Computed values

[DFT (PBEsol)] Ru_1 on Mo(100) (remark: a lower site may have been missed): distance to the nearest Mo atom (at the easiest hop's saddle) = 2.28 Å, height above the clean surface's outermost atom (at the easiest hop's saddle) = 1.86 Å, Bader charge (at the easiest hop's saddle) = -0.49 e, magnitude of its Hirshfeld spin moment (at the easiest hop's saddle) = 0.00 μB